Calculated properties

Calculations on hexagonal Ti3V2Si3 (P63/mcm) with revTPSS yield a density of states within about 0.4 eV of the Fermi level of 0.668 states/eV per atom.
Calculations on Ta2N2PCl (Pc) with PET-MAD-S 1.6 (machine-learned potential) yield a bulk modulus of 151 GPa.
Calculations on monoclinic Ta6MnCoC8 (C2/m) (biaxial ε∥ = +2%, (100) plane) with DFT-PBEsol yield a density of states within about 0.4 eV of the Fermi level of 0.474 states/eV per atom, an energy relative to the unstrained cell of 13.23 meV/atom and a mean in-plane stress, positive in tension of 10.49 GPa.
Calculations on ScInAl2N4 (P3m1) (on the lattice of ScGaAl2N4) with PBEsol0 yield a calculated band gap of 3.70 eV.
With DFT-PBE, we obtain for trigonal SbBN2 (P3m1) a density of states within about 0.2 eV of the Fermi level of 0.227 states/eV per atom and a mean Fermi velocity of 4.628 10⁵ m/s.
With MACE-MPA-0 (machine-learned potential), we obtain for Ca2CuAsO4 (P4/mmm) (remark: without LO-TO splitting) a highest zone-center phonon of 501 cm⁻¹.
Calculations on rhombohedral PbHgTe2 (R-3m) with vdW-DF-cx yield an elastic constant C13 of 41.68 GPa, an elastic constant C33 of 64.29 GPa, an elastic constant C44 of 17.54 GPa, a Poisson's ratio (Hill average) of 0.365, a longitudinal speed of sound in a polycrystal of 2.789 km/s and a transverse speed of sound in a polycrystal of 1.286 km/s.
With PBE+D3(BJ), we obtain for trigonal Al4Se3S (P3m1) (biaxial ε∥ = +1.5%, (0001) plane) an energy relative to the unstrained cell of 3.717 meV/atom and a mean in-plane stress, positive in tension of 1.681 GPa.
Calculations on monoclinic PbSiCl6 (C2) (uniaxially strained by +2.4% along [100]) with HSE06@PBE yield a calculated band gap of 4.61 eV.
With DFT (LDA), we obtain for 1T-VS2 (P-3m1) (on the lattice of CrS2) (remark: doubtful) a density of states within about 0.2 eV of the Fermi level of 0.734 states/eV per atom and a spin polarisation near the Fermi level of 13.24 %.
Calculations on hexagonal Cu3PSb (P-6m2) (P = 5 GPa) with PET-OMat-S (machine-learned potential) yield a volume of 17.9 Å³ per atom.
Calculations on orthorhombic Cr3PtB2C (Cmcm) with DFT-PBE yield a lattice constant a of 3.167 Å, a lattice constant b of 7.889 Å and a lattice constant c of 10.79 Å.